First-principles data

HSE06 gives AuCsFr2F6 (Fm-3m) (remark: without LO-TO splitting) a highest zone-center phonon frequency of 462 cm⁻¹.